First-principles data

Compound & System & Functional & Remark & Result \\
\hline
aqueous cleavage of the Si-H bond of Si-H on the dimer of a nine-atom cage cut from Si(100) and capped with H (a cluster model of silicon) by acid hydrolysis with H3O⁺ & direct mechanism with no adduct intermediate, 3 additional explicit waters, etchant concentration 1 mol/L & r2SCAN-D4/SMD//B3LYP-D4 & this method missed its lab check; probably too high, as the hydronium must stay beside the bond & Gibbs energy of the reactant complex relative to the separated reactants (25 °C) 36.3 kJ/mol; Gibbs energy of the transition state relative to the separated reactants (Si-O forms, Si-H breaks and H transfer, 25 °C) 155.4 kJ/mol; Gibbs energy of the product complex relative to the separated reactants (25 °C) -2.0 kJ/mol \\
the aqueous cleavage of the Ge-O bond of GeH(SiH3)2-OH (a cluster model of SiGe) by HCl & 3 further explicit waters, etchant at 1 mol/L, its parts already together, associative path & ωB97M-V/C-PCM//B3LYP-D4 & this method missed its lab check & Gibbs energy of the reactant complex relative to the separated reactants (25 °C) 5.9 kJ/mol; Gibbs energy of the first transition state relative to the separated reactants (Ge-Cl forms and 2 H transfers, 25 °C) 15.8 kJ/mol; Gibbs energy of the intermediate relative to the separated reactants (adduct, 25 °C) -22.9 kJ/mol; Gibbs energy of the product complex relative to the separated reactants (25 °C) -21.0 kJ/mol \\